Simulation summary

Q: What does r2SCAN+U+rVV10 give for trigonal NiSnBr6 [P-31c, trigonal]?
A: The minimum Ni–Br interatomic distance is 2.56 Å and the minimum Sn–Br interatomic distance is 2.62 Å.

Q: What does r2SCAN meta-GGA give for Rb2NaAl6F21 [C2]?
A: The minimum Al–F interatomic distance is 1.74 Å, the minimum Na–F interatomic distance is 2.27 Å and the minimum Rb–F interatomic distance is 2.85 Å.

Q: What does r2SCAN+rVV10 give for monoclinic AgNb2Se4S2 [C2/m, monoclinic]?
A: The minimum Nb–S interatomic distance is 2.47 Å, the minimum Ag–S interatomic distance is 2.48 Å, the minimum Ag–Se interatomic distance is 2.59 Å and the minimum Nb–Se interatomic distance is 2.62 Å.

Task: estimate the r2SCAN+U+rVV10 result for orthorhombic FeScO2Br2 [Pmm2, orthorhombic].
Answer: minimum Fe–O interatomic distance 2.01 Å, minimum Sc–O interatomic distance 2.04 Å, minimum Fe–Br interatomic distance 2.54 Å and minimum Sc–Br interatomic distance 2.64 Å

Q: What does r2SCAN+rVV10 give for BaMg2P2 [P-3m1]?
A: The minimum Mg–P interatomic distance is 2.62 Å and the minimum Ba–P interatomic distance is 3.27 Å.

Task: estimate the r2SCAN meta-GGA result for Mg3Ta6O11 [P-3m1].
Answer: minimum Mg–O interatomic distance 1.98 Å and minimum Ta–O interatomic distance 2.08 Å

Q: What does r2SCAN+rVV10 give for monoclinic Pd2AuF6 [C2/m, monoclinic]?
A: The minimum Pd–F interatomic distance is 1.97 Å and the minimum Au–F interatomic distance is 2.11 Å.

Task: estimate the r2SCAN meta-GGA result for orthorhombic KGeO2(OH) [Cmc21, orthorhombic].
Answer: minimum O–H interatomic distance 1.00 Å, minimum Ge–O interatomic distance 1.69 Å and minimum K–O interatomic distance 2.65 Å

Task: estimate the r2SCAN+rVV10 result for 1T-palladium ditelluride.
Answer: minimum Pd–Te interatomic distance 2.71 Å

Q: What does r2SCAN+rVV10 give for hexagonal BaAgP [P63/mmc, hexagonal]?
A: The minimum Ag–P interatomic distance is 2.59 Å and the minimum Ba–Ag interatomic distance is 3.41 Å.

Q: What does r2SCAN meta-GGA give for ScHf3N4 [Pm-3m]?
A: The minimum Hf–N interatomic distance is 2.26 Å and the minimum Sc–N interatomic distance is 2.26 Å.

Task: estimate the r2SCAN meta-GGA result for hexagonal CaMg2(SO4)3 [P63/m, hexagonal].
Answer: minimum S–O interatomic distance 1.47 Å, minimum Mg–O interatomic distance 2.02 Å and minimum Ca–O interatomic distance 2.40 Å

Task: estimate the r2SCAN+U+rVV10 result for Ti3SBr7 [P3m1].
Answer: minimum Ti–S interatomic distance 2.42 Å and minimum Ti–Br interatomic distance 2.59 Å

Q: What does r2SCAN+U+rVV10 give for Ge2VI6 [C2/m]?
A: The minimum V–I interatomic distance is 2.87 Å and the minimum Ge–I interatomic distance is 2.98 Å.

Task: estimate the r2SCAN+rVV10 result for orthorhombic GaOF [Pmmn, orthorhombic].
Answer: minimum Ga–F interatomic distance 1.92 Å and minimum Ga–O interatomic distance 1.93 Å

Task: estimate the r2SCAN meta-GGA result for CuMn2O4 [I41/amd].
Answer: minimum Mn–O interatomic distance 1.91 Å and minimum Cu–O interatomic distance 1.99 Å